Simulation summary

[DFT-PBEsol] H diffusion along the coincidence interface between Mo (110) and Ti (0001), CSL-type match of 15:14 surface cells, in-plane rotation 0.4°, Ti strain 1.4% and -0.6% (remark: the same calculation in r2SCAN missed its lab check; an idealized interface; the defect probably lies lower away from the interface; a lower structure of the clean boundary exists): E(H_i) − E(most stable H state there) = 0.00 eV